Within DFT-r2SCAN, stannite Cu2ZnSiS4 in I-42m, no. 121 is found to have a formation energy of -0.68 eV per atom.